DFT results

CuGaO2 [R3m], +2.4% biaxial strain in the (10-10) plane by PBE+D3(BJ) => near-Fermi-level density of states (DOS, window half-width ≈ 0.2 eV) 0.338 states/eV per atom, mean carrier speed at the Fermi energy 1.733 10⁵ m/s